Computed values

With DFT-r2SCAN, we obtain for Mg3Ni9C2P (P-3m1) an ε1 at 633 nm of -5.6 and an imaginary relative permittivity (2nk) at 633 nm of 15. With DFT-r2SCAN, we obtain for Ni3Rh4Si (I4/mmm) an ε1 at 633 nm of -7.5 and an imaginary relative permittivity (2nk) at 633 nm of 26. Calculations on Y4AuGa3 (Pmm2) with DFT-r2SCAN yield an ε1 at 633 nm of -1.9 and an imaginary relative permittivity (2nk) at 633 nm of 14. With DFT-r2SCAN, we obtain for Cu3Au2Zn2 (C2/m) an ε1 at 633 nm of -16 and an imaginary relative permittivity (2nk) at 633 nm of 6.9. Calculations on V5CoIr4 (P4/mmm) with DFT-r2SCAN yield an ε1 at 633 nm of 8.9 and an imaginary relative permittivity (2nk) at 633 nm of 33. With DFT-r2SCAN, we obtain for La2TaPt3Si4 (P-4m2) an ε1 at 633 nm of 2.5 and an imaginary relative permittivity (2nk) at 633 nm of 20. Calculations on SrAuO2 (Pmma) with DFT-r2SCAN yield an ε1 at 633 nm of 2.2 and an imaginary relative permittivity (2nk) at 633 nm of 0.89. With DFT-r2SCAN, we obtain for MgCuAu3 (C2/c) an ε1 at 633 nm of -14 and an imaginary relative permittivity (2nk) at 633 nm of 6.1. With DFT-r2SCAN, we obtain for CuZn3 (Pmmn) an ε1 at 633 nm of 6.9 and an imaginary relative permittivity (2nk) at 633 nm of 14. With DFT-r2SCAN, we obtain for Mg2Rh5AlSi2 (P4/mbm) an ε1 at 633 nm of -1.4 and an imaginary relative permittivity (2nk) at 633 nm of 15. Calculations on SrPdO(PO4) (C2/c) with DFT-r2SCAN yield an ε1 at 633 nm of 4.4 and an imaginary relative permittivity (2nk) at 633 nm of 0.68. With DFT-r2SCAN, we obtain for Ca2Cu3AgAl4 (P-4m2) an ε1 at 633 nm of -14 and an imaginary relative permittivity (2nk) at 633 nm of 12. With r²SCAN+rVV10, we obtain for PtIrTe3 (R-3m) an ε1 at 633 nm of -0.21 and an imaginary relative permittivity (2nk) at 633 nm of 17. With DFT-r2SCAN, we obtain for ScGeSe (P4/nmm) an ε1 at 633 nm of 2.1 and an imaginary relative permittivity (2nk) at 633 nm of 8.8. Calculations on Ta2NbMn3 (P4/mmm) with DFT-r2SCAN yield an ε1 at 633 nm of 22 and an imaginary relative permittivity (2nk) at 633 nm of 38. With DFT-r2SCAN, we obtain for Ca3Cu2Zn2Si4 (Immm) an ε1 at 633 nm of 0.86 and an imaginary relative permittivity (2nk) at 633 nm of 8.9.